1. Ni$_2$Ir$_3$CoSi$_3$ (space group P3m1, #156): r²SCAN a 3.816 angstrom, cell parameter along the c axis 9.755 angstrom, density 11.30 g/cm³, average nearest-neighbor distance 2.321 angstrom
2. Fe2RuPd2Ni3 (space group Pmm2), +0.75% biaxial strain in the (010) plane: PET-OMat-S (machine-learned potential) average volume per atom 12.8 Å^3/atom
3. In$_4$BP$_5$ (space group Cm, #8), +1% biaxial strain in the (001) plane: r²SCAN longest In bond length in the first coordination shell 2.600 angstrom, out-of-plane strain normal to (001) -0.760 %
4. ZnSnN2 (space group Pm): r²SCAN ΔE vs. Pna21 order 100.8 meV per atom
5. Sn$_2$Ge$_2$S$_7$Se (space group P3m1, #156): PET-OMat-S+D3(BJ) (machine-learned potential) average volume per atom 21.6 Å^3/atom
6. HfZnTl$_2$S$_4$ (space group C2/m, #12): MACE-MPA-0 (machine-learned potential) (remark: without LO-TO splitting) highest optical phonon frequency at Γ 302 cm⁻¹
7. Rh5B4 (space group P63/mmc), -1.5% uniaxial strain along [11-20]: r²SCAN E(ε) − E(0) 1.518 meV per atom, uniaxial tensile stress (negative in compression) -3.047 GPa
8. Co$_3$Ru (space group R$\bar{3}$m, #166): PET-OMat-S (machine-learned potential) average volume per atom 11.8 Å^3/atom
9. Cu$_6$PtCo (space group P$\bar{6}$m2, #187): PBE magnetization M 0.20 Bohr magnetons per atom
10. Nb$_2$SnS$_6$, 2D sheet: PBE calculated E$_g$ 0.00 eV
11. MoSTe (space group P6$_3$mc, #186): PBE+D3(BJ) average volume per atom 20.3 Å^3/atom
12. AgSi$_3$ (space group P6$_3$/mmc, #194): PBEsol (remark: doubtful) mean density of states in a window of roughly ±0.2 eV centred on E$_F$ 0.366 states/eV per atom
13. Sn$_2$CaSrO$_6$ (space group P4/mmm, #123): PBE (remark: doubtful) hole effective mass (harmonic mean over directions) 1.082 m₀
14. CdZrO3 (space group R3c), +1% biaxial strain in the (10-10) plane: PBEsol average electron effective mass 0.41 m₀
15. cesium strontium bromide (space group Pnma, #62): PBEsol average volume per atom 39.6 Å^3/atom
16. MoIrO$_5$ (space group Amm2, #38), +1.6% biaxial strain in the (001) plane, other dimensions held: r²SCAN calculated E$_g$ 0.00 eV
17. Se$_5$S (space group P1, #1): HSE06@PBE calculated E$_g$ 1.75 eV
18. RuCo2NiSi8 (space group P2/m): PBEsol formation enthalpy -0.50 eV atom⁻¹
19. tungstic oxide (space group P4/nmm, #129), -1% biaxial strain in the (001) plane: PBEsol (remark: doubtful) average electron effective mass 0.24 m₀; vs expt.: unstrained WO3 (P21/c): electron mass = 0.9 m_e (298 K, approximate value)
20. CsZnBr3 (space group P63/mmc): PET-OMat-S (machine-learned potential) formation enthalpy -1.38 eV atom⁻¹
21. Sr2PbTiO6 (space group P4mm), +1% uniaxial strain along [100], other dimensions held: PBEsol average nearest-neighbor distance 2.099 angstrom, minimum distance from O to its nearest neighbors 1.746 angstrom, longest O bond length in the first coordination shell 2.109 angstrom
22. ScLaSi2O7 (space group C2): PBE (remark: doubtful: it includes the strain energy of another functional's geometry) formation enthalpy -3.11 eV atom⁻¹
23. NiAgAsCl (space group R3m, #160): PET-MAD-S 1.6 (machine-learned potential) average volume per atom 18.1 Å^3/atom
24. BiSbTe$_3$ (space group P2/m, #10), +2% uniaxial strain along [010]: vdW-DF-cx (remark: doubtful: the gap is so narrow that the bands may be crossed or inverted) calculated E$_g$ 0.11 eV